Calculated properties

| crystal | symmetry | system | theory | low-frequency dielectric constant used as input to AMSET | effective phonon energy for polar optical scattering [meV] |
|---|---|---|---|---|---|
| Li2SiSe3 | Cmc21 | - | phonons at Γ and the response to a field (r²SCAN) | 7.1 | 47 |
| Cu2BeSiTe4 | I-4, No. 82 | temperature: 600, bands: hse06, carriers: holes, doping: 19 | phonons at Γ and the response to a field (r²SCAN+rVV10) | 11.5 | 38 |
| Ba5(BO3)3(CN) | C2221, No. 20 | - | phonons at Γ and the response to a field (r²SCAN) | 11.7 | 37 |
| Y2ScN3 | P-3m1, No. 164 | - | phonons at Γ and the response to a field (r²SCAN) | 69.3 | 71 |